First-principles data

The initial uptake of tricarbonyl(trimethylenemethane)ruthenium with no inhibitor on a-WO3 (4.1 OH/nm², model of W native oxide) vs. a-SiO2 (4.1 OH/nm²) (precursor at 10 Pa) was studied in transition-state theory on HSE06-D3(BJ)//r²SCAN+rVV10 (no better than guessing on published processes) (remark: r2SCAN+rVV10 missed its lab check on sticking probabilities; first steps on ideal surfaces, not a film's selectivity; one patch of a glass that a learned potential made; the limits are for a further step that takes 1 s or no time; the reference surface relaxed to a lower form; the slab has a lower form; this approach missed its lab check on selectivity), where its lower limit of log10(uptake rate on oxidized W / uptake rate on SiO2) at 250 °C equals -2.2, its lower limit of log10(uptake rate on oxidized W / uptake rate on SiO2) at 350 °C equals -3.8, its upper bound of the log10 uptake-rate ratio of oxidised W to SiO2 at 250 °C equals 2.7 and its upper bound of the log10 uptake-rate ratio of oxidised W to SiO2 at 350 °C equals 4.5. gaseous AlH3(C2H4)⁺ (doublet, rearranged, cation of: (ethylene)trihydridoaluminium) was studied in ωB97X-D3(BJ), where its Hirshfeld partial charge on aluminum equals 0.69 e and its Hirshfeld Nα − Nβ for the Al atom equals 0.75. A Ga atom (bonded to 5 O; to 4 O without the defect; 3.79 Å from the defect) at an O vacancy (charge +2; the missing O was bonded to 1 Ga and 2 Zn; nearest metals Zn at 2.0 Å, Zn at 2.0 Å, Ga at 2.6 Å, Ga at 2.9 Å and In at 3.7 Å) in InGaZnO4 with an amorphous structure was studied in r2SCAN (remark: such values missed their lab check; a learned potential made the glass; includes a lasting rearrangement of the glass; the sign means little, as η is near 1), where its nuclear quadrupole coupling constant C_Q of ⁷¹Ga equals 22.0 MHz and its EFG asymmetry parameter η equals 0.97. The adsorbed product of the step O-SiCl3* + H2O → O-SiCl2(OH)* + HCl (earlier: SiCl4 binds at O-H and loses Cl as HCl) on amorphous SiO2 with 4.1 OH per nm² (coverage 0.69 per nm²) was studied in r²SCAN on r²SCAN+rVV10 geometries (remark: one small patch, and a learned potential made the glass; the surface is metastable, as it has a lower form; the product may have lower forms), where its adsorbate-induced VL shift vs. the surface before adsorption equals 0.33 eV. Within r²SCAN-D4/SMD//B3LYP-D4 with no outer waters, the aqueous conversion of [Fe(C2H6NO)(H2O)4]²⁺ (octahedral, sextet, ligand bound by 1 alcohol O and 1 amine N) to [Fe(C2H7NO)(OH)(H2O)3]²⁺ (octahedral, sextet, ligand bound by 1 alcohol OH and 1 amine N, protonated at coordinated alcohol O) (balanced by liquid water; ligand, in any protonation state: ethanolamine) (remark: not checked against measurements) is found to have a ΔG°(25 °C) of 6.7 kJ/mol. the gas-phase reaction WMe6 + H2O → WMe5(OH) + CH4 was studied in ωB97M(2)//PBE0-D3(BJ) (remark: not checked against measurements; the barrier from the reactants' complex may be much higher), where its HTS − ΣH(separated reactants) at 298 K, one step equals 36.9 kJ/mol. monoclinic (P21/c) HfO2 with Y on 3.12% of the cation sites and Nb on 3.12% of the cation sites (stress-free, one quasi-random Hf30YNbO64 cell) was studied in r²SCAN+rVV10, where its mean net Bader charge of Y equals 2.24 e, its mean net Bader charge of Hf equals 2.72 e, its mean net Bader charge of Nb equals 2.88 e and its mean net Bader charge of O equals -1.36 e. Within HSE06, an O vacancy near the interface of Al2O3 on Al0.25Ga0.75N(0001) (3.0 Å into the amorphous Al2O3 from interface 1, the Ga face, (0001), of Al0.25Ga0.75N against Al2O3, at a site bonded to 4 Al) (remark: one site in one model; a lower structure may be missing; this method missed its lab check) is found to have a Fermi level position above the Al0.25Ga0.75N VBM where the stable charge state changes between +2 and +1 of 3.22 eV, an EC − Et (+2/+1, Al0.25Ga0.75N) of 0.49 eV, an E(+2/+1) − EV, with EV of amorphous Al2O3 of 3.69 eV and an EC − Et (+2/+1, a-Al2O3) of 1.75 eV. The reaction 2 N (adatoms) → N2(g) (desorption of a group V dimer) at two adatoms in neighbouring hollows (bare N and bare N) on clean InN(0001) with N adatoms (not counting the cost of moving one adatom there from the 2×2 pattern, 1.30 nm² cell) was studied in transition-state theory on r²SCAN+rVV10 (remark: not checked against measurements; a spin crossing wasn't calculated), where its log₁₀ of the first-order rate constant for barrier crossing at 400 °C, in s⁻¹ equals -0.6, its log₁₀ of the first-order rate constant for barrier crossing at 550 °C, in s⁻¹ equals 2.1 and its log₁₀ of the first-order rate constant for barrier crossing at 700 °C, in s⁻¹ equals 3.9. Within r²SCAN+rVV10, an unsupported (001) nanosheet comprising 4 cationic layers of orthorhombic Pbcn-HfO2 (indexed on a 4.9 × 5.7 × 5.2 Å cell, bare) (remark: not checked against measurements) is found to have a surface stress along the 4.90 Å cell edge (tensile positive) of 1.08 N/m, a surface stress in the in-plane direction orthogonal to the 4.90 Å edge of the surface cell (positive values tensile) of -1.20 N/m and a magnitude of the surface stress fxy (x along the 4.90 Å cell edge) of 0.01 N/m. Within r²SCAN on HSE06 geometries, a complex of B substituting for Ga and a Ga monovacancy in hexagonal gallium(III) nitride (charge 0, spin 3/2, about C1 symmetry, nucleus: N with 1 B at 1.60 Å and 2 Ga at 1.99 to 2.00 Å, with the most spin) is found to have an e²Qq/h (¹⁴N) of 3.39 MHz and a Voronoi atomic spin population ρ of 0.803 electrons. Zr on Si's site in zinc-blende GeSi (F-43m) (ordered model, neutral, Zr relaxed off the site) was studied in HSE06 (partly with r²SCAN force constants) + T-matrix (remark: not checked against measurements; from a small supercell, whose images affect the defect strongly; the real, disordered material conducts heat much less well), where its resonance frequency for phonon scattering equals 2.0 THz. The reaction P-O + H2 → P-H + H-O of one molecule with one P-O bond in BPSG oxide with atomic ratios B/Si = 3/14 and P/Si = 2/14 (simulation cell Si28B6P4O75) (at one 1.58 Å bond picked for a low transition state, with the attacked P bonded to 4 O, and the leaving O to 1 P and 1 Si at an angle of 122° to the bond, before the molecule comes) was studied in r²SCAN+rVV10 (remark: the glass is a bond-switching model), where its net Bader charge of the phosphorus atom under attack equals 3.74 e and its Bader effective charge of the departing O atom equals -1.59 e. Within HSE06, oxygen vacancy in amorphous indium–gallium–zinc oxide (In:Ga:Zn atomic ratio 1:2:1) (mean over 3 sites with 3 Ga around the O site, Fermi level at the conduction band minimum, against ½O2) (remark: a learned potential made the glass; not checked against measurements) is found to have a charged-state formation energy (q = +2) of 4.37 eV and a charged-state formation energy (q = 0) of 3.76 eV. Within r²SCAN+rVV10, COS/(2×2)-O/Ru(0001) with a quarter monolayer of hcp-site O (coverage 0.99 per nm², intact) (remark: partly dissociated, with a bond stretched by over 18%; at best metastable, as a reacted form is lower in r2SCAN+rVV10) is found to have a net charge of the adsorbed species by Bader partitioning of -0.67 e and a change in surface work function due to the adsorbate of 0.14 eV. The reaction [C5H4N]* + Hf(NMe2)4 → NMe2* + [C5H4N]Hf(NMe2)3* (Hf(NMe2)4 = tetrakis(dimethylamido)hafnium) at a full inhibitor layer of pyridine (bound by pyridine → C5H4N* + ½ H2; 4.5 per nm²) on pristine TiN(100) (1.78 nm² cell, gas at 10 Pa) was studied in transition-state theory on optB88-vdW//r²SCAN+rVV10 (remark: not checked against measurements; from a constrained structure, not a true saddle; the final products' energy is unknown; with estimated vibrations), where its common logarithm of the net per-site reaction rate in s⁻¹ at 150 °C, competition from other reactions ignored equals -67.9, its common logarithm of the net per-site reaction rate in s⁻¹ at 250 °C, competition from other reactions ignored equals -56.4 and its common logarithm of the net per-site reaction rate in s⁻¹ at 350 °C, competition from other reactions ignored equals -48.5. A complex of O substituting for N and a N monovacancy in beta-silicon nitride (charge -1, spin 1/2, on the N site with 3 Si at a mean 1.73 Å and the N site with 3 Si at a mean 1.74 Å, about Cs symmetry, nucleus: N with 3 Si at 1.72 to 1.74 Å, 3.77 Å from the atom with the most spin, mean of 2 alike) was studied in HSE06, where its l = 1 component of the spin population in the atom's PAW sphere equals 0.006 electrons. Within PBE0-D3(BJ)//ωB97X-D3(BJ), gaseous BH(OH2) (name: aquahydridoboron) (remark: not checked against measurements; more diffuse functions might bind the anion more) is found to have an E(neutral) − E(anion) at the optimised anion geometry (weakly bound fragments) of 0.21 eV. Within r²SCAN+rVV10, a surface Ru atom (bonded to 6 Al and 4 Ru, and to I of the adsorbate; 0.1 Å above the adsorbate-free surface's top heavy atom; one of 2 alike) beside intact adsorbed SiH2I2 on pristine RuAl(110) (coverage 1.00 per nm²) (remark: at best metastable, as a reacted form is lower) is found to have a length of the shortest ruthenium–aluminum bond of 2.58 angstrom, a max. Ru-Al bond distance of 2.65 angstrom, a smallest bonded Ru–Ru distance of 3.00 angstrom, a longest Ru–Ru bond length of 3.05 angstrom and a bond length between surface Ru and adsorbate I of 2.70 angstrom. a shorted capacitor of tetragonal (P4mm) BaTiO3 (001) between Ru-ended RuAl(001) electrodes (17 cation planes thick, ending in TiO2, CsCl-type RuAl strained to fit the film, abrupt single-domain model) was studied in spin-polarized r²SCAN+rVV10 on geometries relaxed without spin (remark: the same calculation in r2SCAN+rVV10 missed its lab check; the electrode is strained by up to 5.9%; carriers spilled into the film in r2SCAN+rVV10, so barriers and fields reflect a pinned band edge, not the interface; includes any change in the interface's bonding), where its ΔΦB for electrons (P away from electrode − P toward electrode) equals 0.65 eV. An O atom (bonded to 1 Ga and 2 Zn; 3.63 Å from the defect) at interstitial H (charge -1; as a hydroxyl; nearest metals Zn at 2.5 Å, Zn at 2.6 Å, In at 2.7 Å, In at 2.8 Å and Zn at 2.9 Å) in a-InGaZnO (In:Ga:Zn = 1:1:4) was studied in LAK on r²SCAN geometries (remark: such values missed their lab check; a learned potential made the glass; it may ionize in a larger cell; metals trap two of the electrons, and in HSE06 such forms are almost never as stable as charge +1), where its C_Q(¹⁷O) equals 3.36 MHz. Within HISS, interstitial H in amorphous Ga-Zn oxide (Ga:Zn = 1:1) (162-atom sample no. 5) (remark: a learned potential made the glass; the activation energy is too high, to judge by measurements) is found to have a long-range migration barrier from the lowest-energy site, charge state +1 of 1.24 eV. the RuAl(110) (CsCl-type) / TiN(111) (rock-salt, 7 atomic layers, Ti-terminated) / RuAl(110) (CsCl-type) stack (listed from the bottom up, matched at 6:10:6 surface cells, strained by up to 1.6%, each crystal's close-packed rows turned from the last one's by 19° then 19°) was studied in r²SCAN + Landauer transport (remark: this method missed its lab check on sharp joins of pure metals; an idealized interface), where its Sharvin-corrected specific resistance equals 3.37 fΩ m², its average electron reflection coefficient equals 82.1 % and its area-normalised Landauer conductance, G/A equals 0.2437 ×10¹⁵ S/m². Within HSE06-D3(BJ)//r²SCAN+rVV10, the etch step (*Ge)2(*GeBr)GeBr + Br2(g) → (*Ge)2GeBr2 + *GeBr2 (Br2 breaking the Ge-Ge dimer bond) on dimerized Ge(100)-(2×1) with one terminal Ge-Br bond per dimer atom (1.28 nm² cell) (remark: r2SCAN+rVV10 missed its lab check on barriers; a lower path may exist) is found to have an activation energy Ea with respect to the adsorbed reactant state of 0.64 eV, a barrier height relative to the separated reactants of 0.34 eV, a reverse barrier of 0.89 eV and a largest energy rise from any state to a later one on the reaction profile (overall barrier) of 0.70 eV.